Calculated properties

According to r2SCAN molecular dynamics, the recoil ejection of Cl from the surface of α-cristobalite SiO2(101) with 4.9 single silanols per nm², then modified (added HCl: 1.2 per nm²) (kick along the outward normal to the Cl atom, which has no covalent bonds to the surface and is outermost, 1.63 nm² cell at 0 K, one trajectory after a recoil of 6.161 eV) has a restoring force on Cl at 8.8 fs of 1.17 eV/Å, a restoring force on Cl at 19.3 fs of 1.29 eV/Å, a restoring force on Cl at 28.3 fs of 1.20 eV/Å, a restoring force on Cl at 38.8 fs of 0.97 eV/Å, a restoring force on Cl at 49.3 fs of 0.80 eV/Å and a restoring force on Cl at 61.3 fs of 0.62 eV/Å. At the r2SCAN molecular dynamics level, the recoil ejection of Cl from the surface of Si0.5Ge0.5(100)-(2×1), with one H on each dimer atom, then modified (added HCl: 1.6 per nm²) (kick along the outward normal to the Cl atom, which has 1 Cl-Si bond to the surface and is outermost, 1.22 nm² cell at 0 K, one trajectory after a recoil of 4.934 eV) shows a restoring force on Cl at 10.24 fs of 2.53 eV/Å, a restoring force on Cl at 22.65 fs of 2.24 eV/Å, a restoring force on Cl at 38.05 fs of 1.73 eV/Å, a restoring force on Cl at 55.65 fs of 1.01 eV/Å and a restoring force on Cl at 77.65 fs of 0.40 eV/Å. At the r2SCAN molecular dynamics level, the recoil ejection of Cl from the surface of Si(111):H (1 H per top Si) + 2.6 HCl/nm² (kick along the outward normal to the Cl atom, which has 1 Cl-Si bond to the surface and is outermost, 1.15 nm² cell at 0 K, one trajectory after a recoil of 3.997 eV) shows a restoring force on Cl at 12.9 fs of 1.74 eV/Å, a restoring force on Cl at 23.67 fs of 2.24 eV/Å, a restoring force on Cl at 39.07 fs of 2.47 eV/Å, a restoring force on Cl at 65.47 fs of 0.51 eV/Å, a restoring force on Cl at 98.47 fs of 1.59 eV/Å and a restoring force on Cl at 212.87 fs of -1.47 eV/Å. According to r2SCAN molecular dynamics, the recoil ejection of Cl from the surface of initially bare Ru(0001), then modified (added Cl: 7.9 per nm²) (kick along the outward normal to the Cl atom, which has 3 Cl-Ru bonds to the surface and is outermost, 0.76 nm² cell at 0 K, one trajectory after a recoil of 3.513 eV) has a restoring force on Cl at 13.79 fs of 1.90 eV/Å, a restoring force on Cl at 26.2 fs of 1.60 eV/Å, a restoring force on Cl at 44.26 fs of 1.11 eV/Å, a restoring force on Cl at 66.78 fs of 0.68 eV/Å and a restoring force on Cl at 88.73 fs of 0.30 eV/Å. According to r2SCAN molecular dynamics, the recoil ejection of Cl from the surface of initially bare TiN(100), then modified (added Cl: 11.2 per nm²) (kick along the outward normal to the Cl atom, which has 1 Cl-Ti bond to the surface and is outermost, 0.71 nm² cell at 0 K, one trajectory after a recoil of 3.312 eV) (remark: the fragment may still share charge with the slab where its flight was stopped) has a restoring force on Cl at 14.25 fs of 2.13 eV/Å, a restoring force on Cl at 27.6 fs of 1.69 eV/Å, a restoring force on Cl at 47.24 fs of 0.85 eV/Å and a restoring force on Cl at 72.51 fs of 0.25 eV/Å.